Calculations on Hf6PtAl2 [P-62m] with r2SCAN+SOC yield a DOS within ~0.4 eV of E<sub>F</sub> of 0.767 states/eV per atom. With HSE12s, we obtain for a neutral Ta vacancy in TaNb2WC3 [R3m] (28-atom cell) a DOS within ~0.4 eV of E<sub>F</sub> of 0.335 states/eV per atom. With DFT-HSE06, we obtain for neutral H<sub>i</sub> in Ba<sub>2</sub>Au<sub>4</sub>Zn<sub>3</sub>Ga [P-4m2, no. 115] (30 atoms/cell) a DOS within ~0.4 eV of E<sub>F</sub> of 0.371 states/eV per atom. Calculations on IrAl3 [P63/mmc] with LAK yield a DOS within ~0.4 eV of E<sub>F</sub> of 0.192 states/eV per atom. With vdW-DF-cx, we obtain for B20 PdAl a DOS within ~0.4 eV of E<sub>F</sub> of 0.274 states/eV per atom. With DFT (LDA), we obtain for SrCaCu<sub>4</sub>Al<sub>6</sub> [P6/mmm, no. 191] (remark: doubtful) a DOS within ~0.4 eV of E<sub>F</sub> of 0.320 states/eV per atom. Calculations on Se<sub>Te</sub> (3-fold site) in delta-Sb<sub>2</sub>Te (dopant: Se, 16.7%) with r2SCAN+D3(BJ) (remark: doubtful) yield a DOS within ~0.4 eV of E<sub>F</sub> of 0.158 states/eV per atom. Calculations on Cu14InGa [P4/mmm] with DFT-r2SCAN yield a DOS within ~0.4 eV of E<sub>F</sub> of 0.282 states/eV per atom. With DFT-HSE06, we obtain for Ba<sub>2</sub>NiBiO<sub>6</sub> [Fm-3m, no. 225] (remark: doubtful) a DOS within ~0.4 eV of E<sub>F</sub> of 0.098 states/eV per atom. With mBEEF, we obtain for neutral C<sub>i</sub> in Ti<sub>4</sub>AlSiC<sub>2</sub> [P-6m2, no. 187] (32 atoms/cell) a DOS within ~0.4 eV of E<sub>F</sub> of 0.417 states/eV per atom. With TM, we obtain for W<sub>Co</sub> in CsCl-type CoSi [Pm-3m, no. 221] (dopant: W, 12.5%) a DOS within ~0.4 eV of E<sub>F</sub> of 0.494 states/eV per atom, a DOS spin polarization near E<sub>F</sub> of -25.61 %, a total magnetic moment per cell of 4.498 μ_B and a maximum site-projected spin moment of 0.807 μ_B. Calculations on CrIr<sub>2</sub>Rh [I-4m2, no. 119] with DFT-HSE06 yield a DOS within ~0.4 eV of E<sub>F</sub> of 0.631 states/eV per atom, a DOS spin polarization near E<sub>F</sub> of 20.00 % and a maximum site-projected spin moment of 3.198 μ_B. Calculations on a neutral Sn vacancy in Pd4NiCuSn2 [Pmmm] (32-atom cell) with r2SCAN+SOC (remark: doubtful: the average over energy may be far from the value at the Fermi level itself, and can even change the other way) yield a DOS within ~0.4 eV of E<sub>F</sub> of 0.414 states/eV per atom. With TM, we obtain for TiSnSe<sub>4</sub> [P-1, no. 2] (remark: doubtful: the cell's symmetry or starting geometry may have kept it from a lower structure) a DOS within ~0.4 eV of E<sub>F</sub> of 0.323 states/eV per atom. With r2SCAN+D3(BJ)+SOC, we obtain for Zn<sub>Ag</sub> in YAg<sub>2</sub>Al [Fm-3m, no. 225] (substitution level 1/32) (remark: doubtful: the k-mesh, or the interpolation on it, may be too coarse) a DOS within ~0.4 eV of E<sub>F</sub> of 0.411 states/eV per atom. Calculations on Al<sub>Ge</sub> (site 6 of 7) in Sn<sub>8</sub>Ge<sub>7</sub>Si [P1, no. 1] (substitution level 1/14) with HISS yield a DOS within ~0.4 eV of E<sub>F</sub> of 0.108 states/eV per atom. Calculations on a neutral Ta vacancy in ZrTa2Ir9 [P4/mmm] (24-atom cell) with DFT-PBEsol yield a DOS within ~0.4 eV of E<sub>F</sub> of 0.742 states/eV per atom. With r2SCAN+SOC, we obtain for La<sub>Sr</sub> in BaSr<sub>4</sub>Ca<sub>4</sub> [I4/mmm, no. 139] (substitution level 1/12) a DOS within ~0.4 eV of E<sub>F</sub> of 1.285 states/eV per atom. Calculations on LaCu<sub>3</sub>Ge<sub>2</sub> [P6<sub>3</sub>/mmc, no. 194] with DFT-HSE06 yield a DOS within ~0.4 eV of E<sub>F</sub> of 0.332 states/eV per atom. Calculations on Ni<sub>3</sub>AuSb<sub>8</sub> [R-3, no. 148] with HSEsol yield a DOS within ~0.4 eV of E<sub>F</sub> of 0.316 states/eV per atom. Calculations on neutral V<sub>Pd</sub> (site 2 of 2) in YPd<sub>4</sub>Zn<sub>8</sub> [C2/m, no. 12] (26 atoms/cell) with DFT (LDA) yield a DOS within ~0.4 eV of E<sub>F</sub> of 0.473 states/eV per atom. With HSE03, we obtain for Ag<sub>Rh</sub> (site 1 of 5) in FeIr<sub>3</sub>Rh<sub>12</sub> [P4/mmm, no. 123] (dopant: Ag, 8.33%) a DOS within ~0.4 eV of E<sub>F</sub> of 0.864 states/eV per atom, a DOS spin polarization near E<sub>F</sub> of -1.38 %, a total magnetic moment per cell of 5.584 μ_B and a maximum site-projected spin moment of 3.679 μ_B. With DFT-r2SCAN, we obtain for Nb<sub>Zr</sub> in ZrPdAs [P31m, no. 157] (substitution level 1/9) a DOS within ~0.4 eV of E<sub>F</sub> of 0.567 states/eV per atom. Calculations on V<sub>3</sub>W<sub>5</sub> [P4/mmm, no. 123] with r2SCAN+D3(BJ) yield a DOS within ~0.4 eV of E<sub>F</sub> of 0.592 states/eV per atom. Calculations on Sc<sub>8</sub>Sn<sub>2</sub>SeS<sub>5</sub> [Immm, no. 71] with DFT-PBEsol yield a DOS within ~0.4 eV of E<sub>F</sub> of 0.457 states/eV per atom, a G<sub>Hill</sub> of 49.31 GPa, a modulus of elasticity (Hill average) of 125.3 GPa, an energy of mixing ΔE<sub>mix</sub> (reference states: Sc<sub>4</sub>SnSe<sub>3</sub> and Sc<sub>4</sub>SnS<sub>3</sub>, both in space group Cmmm) of 21.14 meV per atom, an isotropic Poisson ratio (VRH) of 0.270 and a speed of sound (longitudinal, polycrystalline) of 5.892 km s⁻¹. With MS-B86bl, we obtain for Au<sub>Pd</sub> in HfPdCuIn [F-43m, no. 216] (substitution level 1/8) a DOS within ~0.4 eV of E<sub>F</sub> of 0.353 states/eV per atom. Calculations on neutral W<sub>Ta</sub> in Ta<sub>2</sub>WMo<sub>2</sub>Si<sub>3</sub> [C2/c, no. 15] (32 atoms/cell) with optB88-vdW yield a DOS within ~0.4 eV of E<sub>F</sub> of 0.510 states/eV per atom. Calculations on As<sub>Sn</sub> in Hf<sub>3</sub>Zr<sub>3</sub>MnSn<sub>2</sub> [P-62m, no. 189] (dopant: As, 16.7%) with DFT-PBEsol yield a DOS within ~0.4 eV of E<sub>F</sub> of 0.977 states/eV per atom. With DFT (LDA), we obtain for neutral v<sub>V</sub> in VB<sub>3</sub> [C2/m, no. 12] (24 atoms/cell) a DOS within ~0.4 eV of E<sub>F</sub> of 0.238 states/eV per atom. Calculations on Hf4Zn5GaAl6 [Fmmm] (middle pair) with SOGGA (remark: doubtful: the average over energy may be far from the value at the Fermi level itself, and can even change the other way) yield a DOS within ~0.4 eV of E<sub>F</sub> of 0.278 states/eV per atom. With DFT-HSE06, we obtain for Ti<sub>2</sub>InGa [P4/mmm, no. 123] a DOS within ~0.4 eV of E<sub>F</sub> of 0.482 states/eV per atom. Calculations on Pd<sub>Cu</sub> (next to 4 Al and 8 Cu) in Cu<sub>5</sub>Al<sub>4</sub> [I4/mmm, no. 139] (substitution level 1/15) with DFT-HSE06 yield a DOS within ~0.4 eV of E<sub>F</sub> of 0.202 states/eV per atom.